formula, space group, case, functional, remark, result
Li2BeSiO4, Pc, at 600 K, r²SCAN, -, κL along a 12 W/m-K; lattice contribution to the b-axis thermal conductivity 11 W/m-K; lattice thermal conductivity along the c axis 12 W/m-K
NbSe3, P2_1/m, 600 K, r2SCAN+rVV10, "metallic, and in good metals electrons carry most of the heat; by PBEsol, their part is 2.9 W/(m K) at 300 K; the lattice part leaves out scattering by electrons, so may be too high", lattice component of thermal conductivity (κl) 2.1 W/m-K; κL (isotopically pure) 2.1 W/m-K; lattice thermal conductivity at a grain size of 100 nm 1.6 W/m-K; phonon thermal diffusivity 1.1 mm²/s; volumetric specific heat at constant volume 1.88 MJ/(m³ K); heat-capacity-weighted anharmonic phonon linewidth as a percentage of frequency 2.6
AgSnTeO6, C2/c, 600 K, r²SCAN, -, κL along a 4.5 W/m-K; lattice contribution to the b-axis thermal conductivity 3.8 W/m-K; lattice thermal conductivity along the c axis 1.9 W/m-K
Cs2U2O7, C2/m, at 300 K, r²SCAN, -, κL along a 1.8 W/m-K; lattice contribution to the b-axis thermal conductivity 1.8 W/m-K; lattice thermal conductivity along the c axis 0.89 W/m-K
Sr2ScF7, P2_1/c, 300 K, r²SCAN, -, κL along a 1.7 W/m-K; lattice contribution to the b-axis thermal conductivity 1.7 W/m-K; lattice thermal conductivity along the c axis 1.8 W/m-K
Nd3TaO7, C2221, at 600 K, r²SCAN, -, lattice component of thermal conductivity (κl) 1.9 W/m-K; κL (isotopically pure) 1.9 W/m-K; lattice thermal conductivity at a grain size of 100 nm 1.6 W/m-K; phonon thermal diffusivity 0.70 mm²/s; volumetric specific heat at constant volume 2.65 MJ/(m³ K); heat-capacity-weighted anharmonic phonon linewidth as a percentage of frequency 7.2
ScIn2CrO6, R3, 300 K, r2SCAN+U, -, lattice component of thermal conductivity (κl) 12 W/m-K; κL (isotopically pure) 12 W/m-K; lattice thermal conductivity at a grain size of 100 nm 6.0 W/m-K; phonon thermal diffusivity 4.4 mm²/s; volumetric specific heat at constant volume 2.75 MJ/(m³ K); heat-capacity-weighted anharmonic phonon linewidth as a percentage of frequency 1.5
Ba2BeP2, Ibam, 600 K, r2SCAN+rVV10, -, lattice component of thermal conductivity (κl) 1.5 W/m-K; κL (isotopically pure) 1.5 W/m-K; lattice thermal conductivity at a grain size of 100 nm 1.2 W/m-K; phonon thermal diffusivity 0.99 mm²/s; volumetric specific heat at constant volume 1.53 MJ/(m³ K); heat-capacity-weighted anharmonic phonon linewidth as a percentage of frequency 4.8
CrRhGeO6, P4_2nm, 600 K, r2SCAN+U, -, lattice component of thermal conductivity (κl) 15 W/m-K; κL (isotopically pure) 15 W/m-K; lattice thermal conductivity at a grain size of 100 nm 9.6 W/m-K; phonon thermal diffusivity 3.8 mm²/s; volumetric specific heat at constant volume 3.84 MJ/(m³ K); heat-capacity-weighted anharmonic phonon linewidth as a percentage of frequency 1.8
Zn2Ge2AsP3, C2, 600 K, r²SCAN, -, lattice component of thermal conductivity (κl) 13 W/m-K; κL (isotopically pure) 13 W/m-K; lattice thermal conductivity at a grain size of 100 nm 5.5 W/m-K; phonon thermal diffusivity 6.4 mm²/s; volumetric specific heat at constant volume 1.96 MJ/(m³ K); heat-capacity-weighted anharmonic phonon linewidth as a percentage of frequency 1.7
Na5Co2S4Br, I4mm, at 300 K, r²SCAN, -, κL along a 1.2 W/m-K; lattice contribution to the b-axis thermal conductivity 1.2 W/m-K; lattice thermal conductivity along the c axis 2.0 W/m-K
HfSnS4, P2/m, at 600 K, r2SCAN+rVV10, -, lattice component of thermal conductivity (κl) 2.4 W/m-K; κL (isotopically pure) 2.4 W/m-K; lattice thermal conductivity at a grain size of 100 nm 1.7 W/m-K; phonon thermal diffusivity 1.3 mm²/s; volumetric specific heat at constant volume 1.76 MJ/(m³ K); heat-capacity-weighted anharmonic phonon linewidth as a percentage of frequency 7.5